DFT results

We ran BEEF-vdW on rescaled rev-vdW-DF2 geometries on Cl-substituted C54-TiSi₂(111) (Si-terminated, one Si → Cl, site depth 0.6 Å) (shortest axis a, longest axis c, chlorine relaxes out of the lattice site) (remark: the same calculation in rev-vdW-DF2 missed its lab check on pure metals; the clean surface is partly reconstructed) and found that its substitution energy ΔE_sub (Cl source: HCl gas minus 0.5 H₂, Si sink: solid Si) is -0.59 eV and its segregation energy relative to the equivalent site 4.4 Å below the surface (negative if this site is favored) is -2.98 eV.

When one ruthenium atom replacing a host atom 2.0 Å beneath the (111) face of ferromagnetic nickel is calculated with rev-vdW-DF2 (remark: this method missed its lab check on pure metals), the formation energy of substitutional Ru on the Ni site, referenced to solid Ru and ferromagnetic solid Ni is 0.50 eV and the segregation energy relative to the equivalent site 4.0 Å below the surface (negative if this site is favored) is -0.02 eV.

We ran RPBE on rescaled rev-vdW-DF2 geometries on a single Cu dopant replacing a host atom 2.2 Å under the Ta(110) surface (remark: the same calculation in rev-vdW-DF2 missed its lab check on pure metals) and found that its formation energy of substitutional Cu on the Ta site (referenced to the elemental solids) is 0.92 eV and its segregation energy relative to the equivalent site 4.6 Å below the surface (negative if this site is favored) is 0.30 eV.

We ran RPBE on rescaled rev-vdW-DF2 geometries on a single Ge dopant replacing a host atom 2.3 Å under the Pd(111) surface (remark: the same calculation in rev-vdW-DF2 missed its lab check on pure metals) and found that its formation energy of substitutional Ge on the Pd site (referenced to the elemental solids) is -1.68 eV and its segregation energy relative to the equivalent site 4.5 Å below the surface (negative if this site is favored) is -0.05 eV.

When a single Ni dopant replacing a host atom 4.6 Å under the Ru(10-10) surface is calculated with r²SCAN+rVV10 on rescaled rev-vdW-DF2 geometries (remark: the same calculation in rev-vdW-DF2 missed its lab check on pure metals), the formation energy of substitutional Ni with respect to elemental solid Ru and ferromagnetic bulk Ni is 0.39 eV.

When stepped Ir(211) with one top-plane Ir atom replaced by W is calculated with BEEF-vdW on rescaled rev-vdW-DF2 geometries (remark: the same calculation in rev-vdW-DF2 missed its lab check on pure metals), the formation energy of substitutional W on the Ir site (referenced to the elemental solids) is -0.16 eV and the segregation energy relative to the equivalent site 4.6 Å below the surface (negative if this site is favored) is 0.88 eV.

When H_Si in WSi₂(112) (tetragonal phase, Si termination, depth 2.5 Å) (H sits at the side of the vacancy, whose formation is included) is calculated with rev-vdW-DF2 (remark: this method missed its lab check on pure metals), the substitution energy (H taken from gaseous ½ H2, Si returned to solid Si) is 1.68 eV and the segregation energy relative to the equivalent site 4.4 Å below the surface (negative if this site is favored) is -0.52 eV.

We ran RPBE on rescaled rev-vdW-DF2 geometries on W in place of one Al atom 4.0 Å below the Al-terminated Al3Ti(110) surface (remark: the same calculation in rev-vdW-DF2 missed its lab check on pure metals) and found that its formation energy of substitutional W on the Al site (referenced to the elemental solids) is 1.08 eV.

We ran BEEF-vdW on rescaled rev-vdW-DF2 geometries on the Mo₃Si(110) slab with one As atom substituted at the Mo site 2.4 Å below its Si-terminated surface (remark: the same calculation in rev-vdW-DF2 missed its lab check on pure metals) and found that its E_subst for As replacing Mo, with μ(As) = E(AsH₃, gas) − (3/2)E(H₂, gas) and μ(Mo) = E(solid Mo) per atom is 1.20 eV and its segregation energy relative to the equivalent site 4.1 Å below the surface (negative if this site is favored) is 0.09 eV.

We ran r²SCAN+rVV10 on rescaled rev-vdW-DF2 geometries on Al in place of one Co atom 4.3 Å below the Co/Si-terminated CoSi(100) surface (remark: the same calculation in rev-vdW-DF2 missed its lab check on pure metals; the slab may have a lower magnetic state; the clean slab may be magnetic) and found that its formation energy of substitutional Al on the Co site, referenced to solid Al and ferromagnetic solid Co is 1.59 eV.

We ran r²SCAN+rVV10 on rescaled rev-vdW-DF2 geometries on Al_Si in MoSi₂(112) (tetragonal phase, Si termination, depth 4.4 Å) (remark: the same calculation in rev-vdW-DF2 missed its lab check on pure metals) and found that its formation energy of substitutional Al on the Si site (referenced to the elemental solids) is 0.11 eV.

We ran RPBE on rescaled rev-vdW-DF2 geometries on S substituting for one Si atom at a depth of 5.1 Å in Si-terminated PtSi(011) (axes chosen so that b < a < c) (remark: the same calculation in rev-vdW-DF2 missed its lab check on pure metals) and found that its substitution energy of S for Si (S referenced to gas-phase H₂S minus H₂, Si to solid Si) is 2.30 eV.

We ran r²SCAN+rVV10 on rescaled rev-vdW-DF2 geometries on one Sb atom filling a single Sc vacancy 2.6 Å beneath the Al/Sc-terminated (111) facet of Al₃Sc (antimony relaxes away from the ideal site) (remark: the same calculation in rev-vdW-DF2 missed its lab check on pure metals) and found that its E_subst for Sb replacing Sc, with μ(Sb) = E(SbH₃, gas) − (3/2)E(H₂, gas) and μ(Sc) = E(solid Sc) per atom is 1.66 eV and its segregation energy relative to the equivalent site 4.9 Å below the surface (negative if this site is favored) is -1.10 eV.

We ran BEEF-vdW on rescaled rev-vdW-DF2 geometries on the NiSi₂(111) slab with one Ge atom substituted at the Ni site 3.8 Å below its Si-terminated surface (remark: the same calculation in rev-vdW-DF2 missed its lab check on pure metals) and found that its formation energy of substitutional Ge on the Ni site, referenced to solid Ge and ferromagnetic solid Ni is 3.73 eV.

When the Pt_Ni substitutional defect 3.8 Å beneath the Ni-terminated (100) surface of δ-Ni₂Si (axes chosen so that b < a < c) is calculated with rev-vdW-DF2 (remark: this method missed its lab check on pure metals; the clean slab may be magnetic), the formation energy of substitutional Pt on the Ni site, referenced to solid Pt and ferromagnetic solid Ni is 0.06 eV.

We ran RPBE on rescaled rev-vdW-DF2 geometries on a single I dopant replacing a host atom 1.8 Å under the Cu(100) surface (remark: the same calculation in rev-vdW-DF2 missed its lab check on pure metals; metastable, as the impurity lies over 1 eV lower away from the site) and found that its substitution energy ΔE_sub (I source: HI gas minus 0.5 H₂, Cu sink: solid Cu) is 2.83 eV and its segregation energy relative to the equivalent site 5.4 Å below the surface (negative if this site is favored) is 0.15 eV.